First-principles data

Calculations on W in an interstitial position in diamond (C) with G0W0@r2SCAN + r2SCAN relaxation energies (remark: a lower state may be missing; not converged with the cell's size; spin-orbit coupling matters here, and is left out; less sure for a partly filled d or f shell; a charge may not be stable; an unsure finite-size correction; the host's gap may be too narrow; not checked against measurements) yield a charge-state transition level (+1/+2) referenced to the VBM of 0.14 eV.
Calculations on gaseous C2F3 (name: trifluorovinyl radical) with ωB97X-D3(BJ) yield a zero point energy (ZPE) of 0.466 eV, a minimum harmonic frequency ω_min of 212 cm-1 and a maximum harmonic vibrational wavenumber of 1883 cm-1.
Calculations on an O atom (bonded to 3 Al at 1.75 to 1.98 Å; 2.6 Å from the defect's centre; 5.8 Å into the amorphous Al2O3 from the interface) at an O vacancy (charge 0; 4.5 Å into the amorphous Al2O3 from the interface) in a stack of Al2O3 on cation-terminated In0.5Ga0.5As(001) with r2SCAN ΔSCF on HSE06 geometries (remark: atoms' shifts narrowly missed their lab check; one small model of the interface; the alloy is an ordered stand-in) yield a ΔBE (O 1s, same atom, with defect minus without) of -0.34 eV.
Calculations on trigonal Ni2Al3 in P-3m1, no. 164 (off-stoichiometric, +0.2 at.% Ni) with r2SCAN + transition-state theory with r2SCAN vibrations (remark: this method missed its lab check on diffusion in compounds; leaves out a mechanism that could be faster; a lower path may exist) yield an Ea(Al, ⊥ c, 300 °C) for net transport, non-tracer of 3.36 eV, a log10 D of Al (D in cm²/s, net transport, not tracer) at 100 °C, perpendicular to the c axis of -47.8, a log10 D of Al (D in cm²/s, net transport, not tracer) at 300 °C, perpendicular to the c axis of -31.9, a log10 D of Al (D in cm²/s, net transport, not tracer) at 400 °C, perpendicular to the c axis of -27.5, a pre-exponential factor of the net-transport (non-tracer) diffusion coefficient of Al in the basal plane of 0.004 cm²/s and an activation volume for net-transport (non-tracer) diffusion of Al in the basal plane of 1.39 atomic volumes.